V2Al (space group Cmcm); HSE06; formation energy -0.24 eV/atom
tetragonal HfTiZr4Si4 (space group P4/m, #83), +2% (001) biaxial strain; rev-vdW-DF2; density of states within about 0.2 eV of the Fermi level 0.894 states/eV per atom
cubic NbMnRuGa (space group F-43m, #216); LDA; density of states within about 0.2 eV of the Fermi level 0.920 states/eV per atom; mean Fermi velocity 2.286 10⁵ m/s; spin polarisation near the Fermi level -62.93 %; largest spin moment on one atom 0.741 μB; magnetocrystalline anisotropy (positive for an easy axis) 0.000 meV/atom; magnetocrystalline anisotropy per volume (positive for an easy axis) 0.000 MJ/m³
triclinic C52H46S4 (space group P-1, #2); rVV10 (remark: doubtful); mean electron effective mass 2.44 m_e
tetragonal Sn4ZnTe5 (space group I4/mmm, #139); r²SCAN; volume 30.8 Å³/atom
hexagonal YAuO2 (space group P63/mmc, #194), +0.5% (0001) biaxial strain; GLLB-SC; calculated smallest direct gap 4.853 eV
NiPdIn2 (space group Pmm2); MACE-MPA-0 (machine-learned potential); volume 16.8 Å³/atom
Cu3AgPd5 (space group I-4m2); r²SCAN; density 9.501 g/cm³; mean distance to the nearest neighbour 2.499 Å; lattice constant a 4.070 Å; lattice constant c 17.53 Å; mean distance from the Pd site to its first shell of neighbours 2.648 Å
tetragonal TiPtAl2 (space group P4/mmm, #123); M06-SX; calculated band gap 0.00 eV
Al7P2Bi3Sb2 (space group Cm); PET-MAD-S 1.6 (machine-learned potential); formation energy -0.22 eV/atom
monoclinic HfSbO4 (space group C2/m, #12); r2SCAN+D3(BJ); density of states within about 0.2 eV of the Fermi level 0.361 states/eV per atom
Ni3Fe (space group P63/mmc); r²SCAN; density of states within about 0.2 eV of the Fermi level 0.651 states/eV per atom; spin polarisation near the Fermi level -59.08 %; largest spin moment on one atom 3.188 μB; orbital moment of the most magnetic element 0.037 μB; vs expt.: Fe0.25Ni0.75 (Pm-3m): ordered moment = 3.1 μB (single crystal, for Fe, 300 K, atomically ordered, neutron scattering)
GeSb (space group Pmna); HSE06; volume 23.9 Å³/atom
rhombohedral Ba3Y4O9 (space group R3, #146), +2% (10-10) biaxial strain; r²SCAN (remark: doubtful); hole mass (harmonic mean over directions) 1.562 m_e
orthorhombic Br3F (space group Cmc21, #36), under 4 GPa pressure; r2SCAN+D3(BJ); mean electron effective mass 0.41 m_e
monoclinic AuSbTe (space group C2/c, #15); rMS-RPBEl (remark: doubtful: it includes the strain energy of another functional's geometry); formation energy -0.15 eV/atom
Cd2Zn3S2Te3 (space group R3m), +2% biaxial strain in the (0001) plane; HSE06; strain normal to the (0001) plane -1.276 %
orthorhombic MnPt4Cu3 (space group Pmmm, #47); r²SCAN; density 15.45 g/cm³; mean distance to the nearest neighbour 2.647 Å; lattice constant a 3.606 Å; lattice constant b 3.906 Å; lattice constant c 7.827 Å; mean distance from the Cu site to its 12 nearest neighbours 2.691 Å
Mg3Lu4Al (space group P4/mmm); HSE06; density of states within about 0.2 eV of the Fermi level 0.561 states/eV per atom; shear modulus (Hill average) 35.78 GPa; Young's modulus (Hill average) 86.94 GPa; elastic constant C11 75.20 GPa; elastic constant C12 35.76 GPa; elastic constant C13 41.22 GPa
tetragonal Bi2FeAlO6 (space group P4/mmm, #123); HSE06; largest spin moment on one atom 4.235 μB
monoclinic C6H2Cl2O4 (space group P21/c, #14); DSH; calculated smallest direct gap 3.334 eV
Hg6TeS3Se2, nanosheet; HSE06@PBE; calculated smallest direct gap 0.945 eV
hexagonal Ni3AuSn2 (space group P6/mmm, #191); PET-OMat-S (machine-learned potential); volume 17.1 Å³/atom
rhombohedral VSTe (space group R-3m, #166); r2SCAN+rVV10; net magnetic moment 0.45 μB/atom